Computed values

At the TASK level, interstitial-type O defect near the boundary of non-crystalline HfO$_{2}$ on non-crystalline In$_{3}$GaZn$_{2}$O$_{8}$ (5.9 Å into the amorphous HfO2 from interface 1, bonded to 2 Hf + 1 O at charge +2, bonded to 3 Hf at charge -2) (remark: one site in one model; one charge is only metastable; the glass itself may hold the carrier; includes a wider rearrangement of the stack; the defect moves or rebonds away from this site; not converged with the cell's size; its depth differs with its charge; the same calculation in HSE06 missed its lab check) shows a transition level above valence band of amorphous In3GaZn2O8 (-1/-2) of -0.06 eV.
At the r2SCAN level, substitutional N on an O site near the amorphous Al$_{2}$O$_{3}$/amorphous In$_{3}$GaZn$_{2}$O$_{8}$ interface (0.1 Å into the amorphous In3GaZn2O8 from interface 1) (remark: one site in one model; one charge is only metastable; the glass itself may hold the carrier; includes a wider rearrangement of the stack; its depth differs with its charge; the same calculation in HSE06 missed its lab check) shows a transition level above valence band of amorphous In3GaZn2O8 (+2/+1) of 1.44 eV.